First-principles data

1. Bi2Sr2CdCu2O8 (I4/mmm): PBE+D3(BJ) ρ_calc 7.395 g/cc, mean nearest-neighbour (NN) spacing 2.158 angstrom, cell parameter a 3.732 angstrom, c lattice constant 30.98 angstrom, average of the 8 shortest interatomic distances from the Cd site 2.463 angstrom
2. ordered KTa₀.₅Nb₀.₅O₃ (R3m): DFT-PBEsol ρ_calc 5.841 g/cc, mean nearest-neighbour (NN) spacing 2.109 angstrom, cell parameter a 5.646 angstrom, c lattice constant 13.84 angstrom, average of the 6 shortest interatomic distances from the K site 2.801 angstrom
3. In₂BiBr (P6̄m2): rev-vdW-DF2 ρ_calc 5.743 g/cc, mean nearest-neighbour (NN) spacing 2.933 angstrom, cell parameter a 5.039 angstrom, c lattice constant 13.63 angstrom, average of the 3 shortest interatomic distances from the Bi site 3.026 angstrom
4. ScB3N4 (Pm): rev-vdW-DF2 ρ_calc 3.384 g/cc, mean nearest-neighbour (NN) spacing 1.561 angstrom, cell parameter a 4.464 angstrom, cell length b 2.652 angstrom, c lattice constant 5.529 angstrom, β (conventional cell) 90.53 °
5. YAlO₃ (R3̄c): DFT-PBE ρ_calc 5.251 g/cc, mean nearest-neighbour (NN) spacing 1.976 angstrom, cell parameter a 5.306 angstrom, c lattice constant 12.75 angstrom, average of the 6 shortest interatomic distances from the Y site 2.448 angstrom [experiment: YAlO3 (Pnma): density 5.37 g/cm³ (298 K, Ce-activated)]
6. MoTaS₂Se₂ (P6̄m2): PBE+D3(BJ) ρ_calc 7.182 g/cc, mean nearest-neighbour (NN) spacing 2.496 angstrom, cell parameter a 3.289 angstrom, c lattice constant 12.31 angstrom, average of the 6 shortest interatomic distances from the Ta site 2.464 angstrom
7. SrZrO₃ (Imma): DFT-PBE ρ_calc 5.302 g/cc, mean nearest-neighbour (NN) spacing 2.193 angstrom, cell parameter a 5.869 angstrom, cell length b 8.239 angstrom, c lattice constant 5.876 angstrom, average of the 6 shortest interatomic distances from the Zr site 2.111 angstrom [experiment: SrZrO3 (Pnma): density 5.48 g/cm³]
8. HfCr₂N₃ (I4/mmm): DFT-PBEsol ρ_calc 9.205 g/cc, mean nearest-neighbour (NN) spacing 2.030 angstrom, cell parameter a 3.047 angstrom, c lattice constant 12.61 angstrom, average of the 6 shortest interatomic distances from the Cr site 2.124 angstrom
9. hexagonal close-packed K: DFT-PBEsol ρ_calc 0.914 g/cc [experiment: K (cubic, Im-3m): density 0.86 g/cm³ (293 K)]
10. Ru₂Si (P6̄2m): DFT-PBEsol ρ_calc 9.620 g/cc, mean nearest-neighbour (NN) spacing 2.355 angstrom, cell parameter a 6.034 angstrom, c lattice constant 3.780 angstrom, Ru-site bond distance averaged over the first neighbor shell 2.628 angstrom [experiment: Ru2Si (orthorhombic, Pnma): density 9.75 g/cm³]
11. IrPS (Pmn21): DFT (LDA) ρ_calc 9.350 g/cc, mean nearest-neighbour (NN) spacing 2.231 angstrom, cell parameter a 3.587 angstrom, cell length b 4.510 angstrom, c lattice constant 5.605 angstrom, average of the 4 shortest interatomic distances from the P site 2.283 angstrom [experiment: IrPS (pyrite type): density 9.4 g/cm³ (298 K, X-ray density)]
12. SnGeSb₂Te₅ (P1), P1 ordering, 56% unlike pairs: DFT-PBEsol ρ_calc 6.395 g/cc, mean nearest-neighbour (NN) spacing 2.904 angstrom, cell parameter a 7.401 angstrom, cell length b 7.409 angstrom, c lattice constant 11.36 angstrom [experiment: SnGeSb2Te5 (trigonal, P-3m1): density 6.46 g/cm³ (X-ray density)]
13. Ga₄Al₄N₃As₅ (Pm): DFT-PBEsol ρ_calc 4.759 g/cc, mean nearest-neighbour (NN) spacing 2.122 angstrom, cell parameter a 6.462 angstrom, cell length b 3.638 angstrom, c lattice constant 11.93 angstrom, β (conventional cell) 90.29 °
14. GaAlO₃ (R3c): DFT-PBEsol ρ_calc 5.273 g/cc, mean nearest-neighbour (NN) spacing 1.885 angstrom
15. ZnAl2O4 spinel (Fd-3m), +1.2% biaxial strain in the (001) plane: DFT-r2SCAN ρ_calc 4.566 g/cc, mean nearest-neighbour (NN) spacing 1.911 angstrom, distance from zinc to the closest atom in its first coordination shell 1.958 angstrom, d_max from Zn to its first coordination shell 1.958 angstrom, lattice strain perpendicular to the (001) planes -1.285 % [experiment: unstrained ZnAl2O4 (gahnite, Fd-3m): density 4.55 g/cm³]
16. GaB₂N₂P (Amm2): r²SCAN+rVV10 ρ_calc 3.188 g/cc, mean nearest-neighbour (NN) spacing 1.577 angstrom, cell parameter a 6.802 angstrom, cell length b 2.934 angstrom, c lattice constant 15.69 angstrom, Ga-site bond distance averaged over the first neighbor shell 1.810 angstrom
17. Ta4O5S5 (P-1): DFT-PBEsol ρ_calc 4.915 g/cc, mean nearest-neighbour (NN) spacing 2.058 angstrom, cell parameter a 5.618 angstrom, cell length b 6.077 angstrom, c lattice constant 10.01 angstrom, Ta-site bond distance averaged over the first neighbor shell 1.943 angstrom
18. CuVO2S (P4/mmm): DFT-PBE ρ_calc 4.492 g/cc, mean nearest-neighbour (NN) spacing 2.099 angstrom, cell parameter a 3.604 angstrom, c lattice constant 5.083 angstrom, average of the 4 shortest interatomic distances from the Cu site 2.548 angstrom
19. ordered ScRuAs₀.₅P₀.₅ (P6̄): DFT (LDA) ρ_calc 7.389 g/cc, mean nearest-neighbour (NN) spacing 2.523 angstrom, cell parameter a 6.481 angstrom, c lattice constant 7.376 angstrom, average of the 15 shortest interatomic distances from the Sc site 2.971 angstrom
20. ZB GaAs, ε_biax = +2.4% in the (110) plane: DFT-PBE ρ_calc 4.877 g/cc, mean nearest-neighbour (NN) spacing 2.505 angstrom, distance from arsenic to the closest atom in its first coordination shell 2.505 angstrom, d_max from As to its first coordination shell 2.535 angstrom, lattice strain perpendicular to the (110) planes -1.049 % [experiment: unstrained GaAs (cubic, F-43m): density 5.32 g/cm³ (298 K)]
21. GaBSb2 (R3m): DFT-PBE ρ_calc 5.620 g/cc, mean nearest-neighbour (NN) spacing 2.403 angstrom, cell parameter a 4.050 angstrom, c lattice constant 20.23 angstrom, Sb-site bond distance averaged over the first neighbor shell 2.457 angstrom
22. BiSbS₂ (P3m1): PBE+D3(BJ) ρ_calc 6.371 g/cc, mean nearest-neighbour (NN) spacing 2.787 angstrom, cell parameter a 4.046 angstrom, c lattice constant 21.78 angstrom, S-site bond distance averaged over the first neighbor shell 2.939 angstrom
23. Ti₂Ag (I4/mmm): DFT-PBEsol ρ_calc 6.810 g/cc, mean nearest-neighbour (NN) spacing 2.805 angstrom, cell parameter a 2.890 angstrom, c lattice constant 11.88 angstrom, average of the 12 shortest interatomic distances from the Ti site 2.848 angstrom [experiment: a = 2.95 Å (MoSi2 type (C11b))]
24. ordered Zr₀.₅Ti₀.₅S₂ (P4̄m2): DFT-PBE ρ_calc 3.779 g/cc, mean nearest-neighbour (NN) spacing 2.490 angstrom, cell parameter a 4.320 angstrom, c lattice constant 6.295 angstrom, average of the 2 shortest interatomic distances from the S site 2.490 angstrom
25. RuCu₃ (Fm3̄m): DFT-PBE ρ_calc 9.536 g/cc, mean nearest-neighbour (NN) spacing 2.546 angstrom, cell parameter a 5.879 angstrom, average of the 8 shortest interatomic distances from the Ru site 2.546 angstrom
26. RhCo₆Ni (Pm): DFT-PBEsol ρ_calc 9.815 g/cc, mean nearest-neighbour (NN) spacing 2.445 angstrom, cell parameter a 4.300 angstrom, cell length b 2.503 angstrom, c lattice constant 8.231 angstrom, β (conventional cell) 100.3 °
27. BeGeBi₂ (P3m1): DFT-PBEsol ρ_calc 7.539 g/cc, mean nearest-neighbour (NN) spacing 2.580 angstrom, cell parameter a 4.260 angstrom, c lattice constant 7.003 angstrom, average of the 4 shortest interatomic distances from the Bi site 2.638 angstrom
28. Sr2HfSnO6 (P4/mcc): DFT-r2SCAN ρ_calc 7.017 g/cc, mean nearest-neighbour (NN) spacing 2.171 angstrom, cell parameter a 5.707 angstrom, c lattice constant 8.260 angstrom
29. Pb₂TiNbO₆ (P4/mmm): DFT-PBE ρ_calc 8.281 g/cc, mean nearest-neighbour (NN) spacing 2.157 angstrom, cell parameter a 4.027 angstrom, c lattice constant 8.051 angstrom, average of the 12 shortest interatomic distances from the Pb site 2.850 angstrom
30. SnSSe (P3m1), P3m1 order with 10% unlike pairs: PBE+D3(BJ) ρ_calc 5.317 g/cc, mean nearest-neighbour (NN) spacing 2.650 angstrom, cell parameter a 3.749 angstrom, c lattice constant 29.47 angstrom
31. Zn₄InScO₇ (P6₃/mmc): DFT-PBE ρ_calc 5.297 g/cc, mean nearest-neighbour (NN) spacing 2.012 angstrom, cell parameter a 3.383 angstrom, c lattice constant 33.74 angstrom, average of the 5 shortest interatomic distances from the Sc site 2.032 angstrom
32. LiTi₃O₆ (P3̄m1): PBE+D3(BJ) ρ_calc 3.835 g/cc, mean nearest-neighbour (NN) spacing 2.005 angstrom, cell parameter a 2.956 angstrom, c lattice constant 14.10 angstrom, O-site bond distance averaged over the first neighbor shell 2.049 angstrom